Calculated properties

formula & space group & system & functional & remark & result \\
\hline
Al3As2Sb & I-4m2 & (001) in-plane biaxial strain of +1% & PBE & - & strain normal to the (001) plane -0.968 % \\
Ge5SiN8 & F-43m & uniaxial strain ε = +4.5% along [111] & HSE06@PBE & - & computed smallest direct gap 2.838 eV \\
PbGe3 & Cmcm & at the lattice parameters of SnGe3 & PBE & - & mean distance to the nearest neighbour 2.514 Å; mean distance from the Pb site to its 4 nearest neighbours 2.705 Å \\
AlGaIn2N4 & P3m1 & P3m1-ordered, unlike-pair fraction 40% & PET-OMAD-S (machine-learned potential) & - & energy relative to the P3m1 order with 20% unlike pairs 2.459 meV/atom \\
PbHgZn6S8 & P3m1 & on the lattice of CdHgZn6S8 & PBE+D3(BJ) & - & hole mass (harmonic mean over directions) 0.501 m_e \\
TiZr2HfO8 & Amm2 & - & vdW-DF & - & energy of formation -3.52 eV per atom \\
Pt2SSe3 & Pm & Pm-ordered, unlike-pair fraction 33% & rev-vdW-DF2 & - & density of states within about 0.4 eV of the Fermi level 0.284 states/eV per atom; energy relative to the P2/m order 1.907 meV/atom \\
Bi3SbS6 & - & sheet & PBEsol & - & computed band gap 0.80 eV \\
CrPdO2 & C2/m & uniaxial strain ε = +1.5% along [010] & PBE & - & longest distance from Cr to its first shell of neighbours 1.989 Å; mean transverse strain -0.353 % \\
GeSnS4 & - & two-dimensional structure & r2SCAN & - & ionization potential 6.76 eV \\
Pb3C2Ge & P3m1 & - & PET-OMat-S (machine-learned potential) & doubtful: it includes the strain energy of another functional's geometry & energy of formation 1.16 eV per atom \\
Sn3Ge6Si & R3m & - & LDA & - & volume 25.8 Å³ per atom \\